According to vdW-DF-cx, ZrNbMo<sub>2</sub> (#10) (remark: doubtful) has a mean Fermi velocity of 4.449 10⁵ m/s.

At the DFT (PBEsol) level, Al<sub>3</sub>PAs<sub>2</sub> (#119) shows a formation energy of -0.5 eV/atom.